Computed values

| Crystal | Space group | Theory | ρλ along the worst axis [×10⁻¹⁶ Ω m²] |
|---|---|---|---|
| intermetallic V3W3Mo2 | Immm, No. 71 | r2SCAN | 11.8 |